Calculated properties

With r2SCAN+rVV10, we obtain for the reaction Hf(NMe2)4 → C8H23HfN4* + H* (by C-H scission, on the surface's metal atoms; Hf(NMe2)4 = tetrakis(dimethylamido)hafnium) at a full inhibitor layer of aniline (bound by aniline → C6H6N* + ½ H2; 3.9 per nm²) on (2×1) oxygen-covered Mo(110) surface (½ ML in threefold sites) (cell footprint 1.82 nm²) (remark: not checked against measurements; a product has no bond to the surface, and might desorb; the inhibitors move aside, over an unknown barrier) a reaction energy (from the separated reactants to the adsorbed products) of 0.21 eV.

Calculations on Mo(CO)6 adsorbed on a full inhibitor layer of trimethoxy(phenyl)silane (bound by SiPh(OMe)3 → SiC9H13O3* + ½ H2; 1.3 per nm²), less one molecule per cell, on pristine W(110) (1.48 nm² supercell, gas pressure 10 Pa) with transition-state theory on optB88-vdW//r2SCAN+rVV10 (remark: not checked against measurements; the adsorbed molecule has taken so much charge that it has all but reacted; with estimated vibrations) yield a log10 of the equilibrium fractional coverage by the intact molecule, ignoring reactions (250 °C) of 0.0.

Calculations on H2 adsorbed on amorphous MoO3 with 4.1 OH per nm² (a model of molybdenum's native oxide), carrying the product of O-H* + Ru(EtCp)(NC4H4) → O-Ru(EtCp)* + pyrrole (cell footprint 1.46 nm²) with r2SCAN+rVV10 (remark: one patch of a glass that a learned potential made; the precursor's own reaction is doubtful) yield a shortest distance from the molecule's H to the surface's O of 2.88 Å and a net Bader charge of the adsorbed molecule of 0.01 e.

Calculations on the reaction HfCl4 → HfCl3* + Cl* at a full inhibitor layer of (dimethylamino)dimethyl(octyl)silane (bound by SiMe2(nOct)(NMe2) → SiC12H28N* + ½ H2; 1.9 per nm²), less one molecule per cell, on pristine Ru(0001) (cell footprint 1.57 nm²) with rev-vdW-DF2//r2SCAN+rVV10 (remark: not checked against measurements; the inhibitors move aside, over an unknown barrier; the reference layer relaxed to a lower form; the top may be a constrained point on the way into the layer) yield a transition-state energy (relative to the separated reactants) of -0.57 eV and a shift of the transition-state energy by the inhibitor (inhibited less uninhibited surface, each at its best site) of 1.75 eV.